According to r2SCAN, D022-TiGa3 [I4/mmm] has a wavelength of the dip in reflectivity of 390 nm and a reflectance at the dip minimum of 53 %.
According to r2SCAN+U, monoclinic KTi(SO4)2·H2O [P21/m, No. 11] has a B/G of 1.63, a longitudinal sound velocity v$_{L}$ of 5.13 km/s, a transverse acoustic velocity of 2.98 km/s, an average sound velocity of 3.31 km/s, a T$_{D}$ of 430 K and a lower limit of lattice thermal conductivity of 1.2 W m⁻¹ K⁻¹.
At the r2SCAN+rVV10 level, Bi$_{3}$In$_{2}$Ca$_{2}$ [C2/m, #12] shows a Ca 3d partial density of states at the Fermi level per eV per Ca atom of 0.053, an In 5s partial density of states at the Fermi level per eV per In atom of 0.21, an In 5p partial density of states at the Fermi level per eV per In atom of 0.16, a Bi 6s partial density of states at the Fermi level per eV per Bi atom of 0.019 and a Bi 6p partial density of states at the Fermi level per eV per Bi atom of 0.19.
At the r2SCAN+U level, VMgO$_{3}$ [Cmcm, #63] shows a mean-field ordering temperature of 42 K, a Curie-Weiss temperature θ$_{CW}$ of 39 K, a bandwidth of the spin-wave dispersion of 44 meV and a speed of the fastest magnons of 1.6 km/s.